Within r2SCAN meta-GGA, C diffusion along the coherent interface of Ir(111) with Ru(0001) (matched at 1:1 surface cells, rotated by 0°, Ru strained by 0.5% and 0.5%) (remark: this method missed its lab check; an idealized interface) is found to have an activation energy including any defect formation (along [-101]) of 1.29 eV, an activation energy including any defect formation (along [1-21]) of 1.29 eV, an activation energy in the easiest direction minus the bulk's of -0.26 eV and an activation energy in the easiest direction minus the bulk's, plus the segregation energy of -0.75 eV.